| crystal | space group | system | theory | remark | result | measured |
|---|---|---|---|---|---|---|
| MgZnO2 | P3m1 | +1.5% biaxial strain in the (0001) plane | optB88-vdW | - | computed E_gap 1.88 eV | Mg0.5Zn0.5O (alloy): band gap 4.5 eV (film) |
| Ga3Al4PAs6 | Cm | (100)-plane biaxial strain: -2% | HSE06@PBE | - | computed E_gap 1.85 eV | - |
| ordered Cd0.2Zn0.8S | R3m | - | LDA | - | mh* (harmonic average over directions) 0.465 m0 | - |
| Sn3SiO8 | Immm | Immm order | rigid-ion Morse (force field) | - | mean atomic volume 11.1 Å³ per atom | - |
| In2BPSb2 | Imm2 | - | GGA-PBEsol | - | ρ 5.646 g cm⁻³; mean nearest-neighbour distance 2.459 Å; cell length a 3.939 Å; b 4.149 Å; c 18.53 Å; average B-site bond length (4 nearest neighbors) 2.283 Å | - |
| PtCoSi2 | Pmc21 | -2.4% uniaxial strain along [100] | PET-OMat-S (machine-learned potential) | - | energy difference ΔE with respect to the unstrained lattice 1.818 meV/atom; uniaxial tensile stress (negative in compression) -1.774 GPa | - |
| η-Cu2In | P63/mmc | - | LDA | - | average DOS within approximately ±0.2 eV of the Fermi level 0.207 states/eV per atom | - |
| Ga2Al3Sb5 | Imm2 | -0.75% biaxial strain in the (100) plane | r²SCAN | - | first-shell Ga bond distance (max.) 2.660 Å; out-of-plane strain normal to (100) 0.443 % | - |
| LaBiGa2S6 | P4/mmm | - | GGA-PBEsol | - | ΔEf -0.61 eV atom⁻¹ | - |
| cubic SrTiO3 | - | - | GW (G₀W₀@PBE) | - | computed smallest direct gap 3.676 eV | smallest direct gap 3.74 eV (photoelectrolysis quantum efficiency) |
| Ga2SbCl | P-6m2 | - | LDA | - | mean atomic volume 25.8 Å³ per atom | - |
| Co3AsO4F3 | R3 | - | r²SCAN | - | maximum local spin moment 2.690 μ_B | - |
| BiAsS3 | - | freestanding sheet | WC | - | computed smallest direct gap 1.431 eV | - |
| ordered In0.5Ga0.5Se | - | freestanding sheet | HSE06@PBE | - | computed smallest direct gap 2.564 eV | - |
| Mn3HgSTe3 | P3m1 | fixed Mg3HgSTe3 cell | GGA-PBEsol | - | magnetic moment 1.86 Bohr magnetons per atom | - |
| NiSi | Pnma | on the lattice of PdSi | r²SCAN | - | computed E_gap 0.00 eV | unstrained NiSi (Pnma): band gap 0 eV (metallic, no gap) |
| Gd2SmRh9 | R-3m | - | PBE+U | - | ΔEf -0.52 eV atom⁻¹ | - |
| PtPdNi2Si4 | Pm | +1.5% strain along [010], no Poisson relaxation | GGA-PBE | - | mean nearest-neighbour distance 2.372 Å; shortest Pd nearest-neighbour distance 2.364 Å; first-shell Pd bond distance (max.) 2.843 Å | - |
| ordered W0.75Mo0.25STe | P3m1 | - | PET-OMat-S (machine-learned potential) | doubtful: it includes the strain energy of another functional's geometry | ΔEf -0.41 eV atom⁻¹ | - |
| AlTaO4 | P-4m2 | - | GGA-PBE | - | cell length a 3.415 Å; c 5.197 Å; ρ 7.449 g cm⁻³; mean nearest-neighbour distance 1.922 Å; shortest O nearest-neighbour distance 1.920 Å; first-shell O bond distance (max.) 1.924 Å | AlTaO4 (alumotantite, Pbcn): density 7.47 g/cm³ |
| Ti5CN4 | C2/m | (001)-plane biaxial strain: -1% | GGA-PBEsol | - | cell length a 9.810 Å; b 2.956 Å; c 7.338 Å; ρ 5.500 g cm⁻³; mean nearest-neighbour distance 2.090 Å; shortest Ti nearest-neighbour distance 2.088 Å | - |
| Al2ScInN4 | R3m | - | GGA-PBE | - | ΔEf -0.89 eV atom⁻¹ | - |
| PtCu2Ti | F-43m | - | GGA-PBEsol | - | average DOS within approximately ±0.2 eV of the Fermi level 0.833 states/eV per atom; average electron speed at the Fermi level 3.360 10⁵ m/s | - |
| ordered In0.8Al0.2N | I4/mmm | - | r²SCAN | - | lowest zone-centre optic mode frequency (negative when imaginary) -263.0 1/cm | - |
| hcp Cu | P63/mmc | - | GFN1-xTB (tight binding) | - | lowest zone-centre optic mode frequency (negative when imaginary) 65.79 1/cm | - |
| B20 RuSi | - | (110)-plane biaxial strain: -0.75% | RPBE | - | mean atomic volume 13.3 Å³ per atom | - |
| SnS | - | sheet | HSE | doubtful: the k-points may have missed a band edge, or a crossing of bands | computed E_gap 1.94 eV | - |
| Mn2As | P4/nmm | -1.2% uniaxial strain parallel to [110] | GGA-PBEsol | - | average DOS within approximately ±0.2 eV of the Fermi level 0.634 states/eV per atom; spin polarization near EF -29.86 %; maximum local spin moment 2.863 μ_B; energy difference ΔE with respect to the unstrained lattice 1.598 meV/atom; uniaxial tensile stress (negative in compression) -2.772 GPa | unstrained Mn2As (P4/nmm): ordered moment 3.7 μB (for Mn, site I, neutron diffraction) |
| Ca3SiTe | P3m1 | fixed Ca3SiSe cell | HSE06+D3(BJ)-ATM | - | computed smallest direct gap 1.351 eV | - |
| ordered HgS0.5Se0.5 | Cm | - | GGA-PBE | - | mean atomic volume 28.0 Å³ per atom | - |
| LaAlO3 | I4/mcm | +2% uniaxial strain parallel to [001] | GGA-PBE | - | energy difference ΔE with respect to the unstrained lattice 3.180 meV/atom; uniaxial tensile stress (negative in compression) 4.522 GPa | - |
| ordered K0.5Li0.5TaS3 | R3 | - | GGA-PBE | - | ΔEf -1.10 eV atom⁻¹ | - |